VS2 (R-3m), +1.6% biaxial strain in the (0001) plane, other dimensions held by r²SCAN+D3(BJ) → lowest optical phonon at the zone centre (negative if imaginary) 155.2 cm⁻¹